Task: estimate the G0W0 from r2SCAN, with spin-orbit coupling where it matters, at 300 K result for Tl2Pt2O7 (Fd-3m) (start: r²SCAN, carriers: both).
Answer: conduction-band density of states mass from G₀W₀ 0.46 m_e and valence-band density of states mass from G₀W₀ 1.39 m_e